Q: What does HSE give for BaHfSb2O8 (C2/m) (+1.5% biaxial strain in the (001) plane, other dimensions held)?
A: The electron effective mass is 0.47 electron masses.

Task: estimate the DFT-LDA result for C9H7N3 (P-1).
Answer: electron effective mass 1.74 electron masses